First-principles data

PBEsol gives Si: silicon with 1 C and 2 Si added, structure 459b18 an E − E_initial of 0.90 eV.